formula  space group  case  theory  Δz above the unrelaxed top layer of the terrace [Å]  shortest molybdenum-copper distance [Å]
cubic Cu  Fm-3m  Mo solute atom at the (111) surface, unreconstructed vicinal (557), A-type steps, 12.4 Å terraces, Mo substituting for a mid-terrace surface Cu atom, one per 7.6 Å of step length  DFT (PBEsol)  0.00  2.54